Computed values

DFT (PBEsol) predicts that tetragonal Al-Ti-Pt compound AlTiPt6 (P4/mmm, No. 123) (in the unit cell of MgTiPt6) has a phonon-limited in-plane resistivity ρab at 300 K of 29.41 μΩ cm, a phonon-limited electrical resistivity ρc at 300 K of 28.19 μΩ cm, an electron-phonon coupling constant λ of 0.251 and a conduction-electron mean free path at 300 K of 6.697 nm.

DFT (PBEsol) gives orthorhombic Ga2Al3P3As2 (Imm2, No. 44) an aggregate compressional wave velocity VP of 6.223 km s⁻¹, a polycrystalline transverse sound velocity of 3.538 km s⁻¹ and a Debye temperature from elastic constants of 422.8 K.

PET-OMat-S (machine-learned potential) gives Mo3Cu (Pm-3n) an isotropic shear modulus μ (Hill approximation) of 50.43 GPa, a Hill-averaged Young's modulus of 139.5 GPa, a C11 of 317.2 GPa, a C12 of 139.8 GPa, a C44 of 33.91 GPa and a Voigt-Reuss-Hill Poisson ratio ν_VRH of 0.383.

optB88-vdW predicts that rhombohedral AlSnS2 (aluminum tin sulfide) (R-3m, No. 166) (remark: doubtful: it includes the strain energy of another functional's geometry) has an E_f of -1.00 eV/atom.

HSE06 hybrid DFT predicts that SrCaCo4Ge4 (Cmmm) has an E_f of -0.22 eV/atom.

HSE06 hybrid DFT gives trigonal CdSnTeO6 (P312, No. 149) an atomic volume of 13.0 A^3/atom.

HSE06 hybrid DFT gives TiMnTe4 (P-3m1) (+0.75% shear strain between [11-20] and [0001]) a magnetic moment of 0.52 μ_B/atom.

r2SCAN meta-GGA predicts that Pb3Zn2HgTe6 (C2/m) (on the lattice of Pb3Sn2HgTe6) has an electronic density of states near the Fermi level (within about 0.4 eV) of 0.227 states/eV per atom.